Simulation summary

PBE gives YGaSc3N5 (Cm) (remark: doubtful: it includes the strain energy of another functional's geometry) an Y2Sc3N5–Ga2Sc3N5 mixing energy (C2/m endmembers as reference) of 28.40 meV/atom.